DFT results

[PET-MAD-S 1.6 (machine-learned potential)] Sc4Cu3Au intermetallic in Im-3m (remark: doubtful: the cell and its end members may not have kept one structure): ΔE_mix vs. Pm-3m ScAu and Pm-3m ScCu = 4.762 meV/atom